compound & system & functional & remark & result \\
\hline
gallium(III) antimonide & Al$_\text{i}$, net charge +1 per defect, number density 1 x 10^20/cm^3, scattering by free charge carriers excluded & r2SCAN + T-matrix and Boltzmann transport & this method missed its lab check on dopants that give free carriers; the defect's scattering is probably a little low & lattice thermal conductivity at 300 K (with only the defect's force-constant change, as if it had no mass) 21.6 W/(m K) \\
amorphous Ga-Zn oxide (Ga:Zn = 1:1) & O atom (neighbours Ga at 1.83 Å (which has 4 O), Ga at 1.85 Å (3 O), Zn at 1.99 Å (4 O); 3.44 Å from the defect) at an O vacancy holding one H (charge -1; as H on metal; the missing O was bonded to 2 Ga and 1 Zn; nearest metals Ga at 1.4 Å, Ga at 2.0 Å, Zn at 2.0 Å, Ga at 3.3 Å and Ga at 3.5 Å) & r2SCAN meta-GGA & such values missed their lab check; a learned potential made the glass; metals trap two of the electrons; includes a lasting rearrangement of the glass & quadrupole coupling C_Q of ¹⁷O 3.93 MHz; field-gradient asymmetry η 0.17 \\
hexagonal lanthanum sesquioxide & Mn$_\text{La}$, charge -1, spin 5/2, about C3v symmetry, nucleus: O with 5 La at 2.43 to 2.81 Å, 3.4 Å from the atom with the most spin, mean of 3 alike & DD-PBE0 on HSE06 geometries & - & isotropic ¹⁷O hyperfine coupling a -0.85 MHz; axial ¹⁷O hyperfine coupling b (A∥ = a + 2b) -0.49 MHz; quadrupole coupling eQVzz/h of ¹⁷O 1.18 MHz; net spin on the atom (in its Voronoi cell) 0.011 electrons \\
Si diffusion in bulk Rh & - & r2SCAN meta-GGA & this method missed its lab check & activation energy including any defect formation 2.86 eV \\